First-principles data

r²SCAN gives Zr4Pt4Ga2SbHTe (space group P1) (non-spin-polarized) a formation energy per atom of -0.93 eV/atom. GGA-PBE gives Ba3Rh4Pb4 (space group I4/mmm) a formation energy per atom of -0.33 eV/atom. r2SCAN+rVV10 gives Ni11In2Te4 (space group Amm2) a formation energy per atom of -0.14 eV/atom. r²SCAN gives PrPt2H2 (space group P6/mmm) a formation energy per atom of -0.69 eV/atom.